bixbyite In₂O₃ in Ia-3, no. 206, vacancy–silicon complex (Vac_{In}–Si_{In}), charge -2, on the In site with 6 O at 2.18 Å and the In site with 6 O at 2.13 to 2.23 Å, atom: O with 1 Si at 1.63 Å and 2 In at 2.13 to 2.41 Å, 1.6 Å from the defect | PBEsol ΔSCF on r2SCAN geometries (remark: such values missed their lab check) | core-level O 1s binding-energy shift (relative to the perfect crystal) -0.30 eV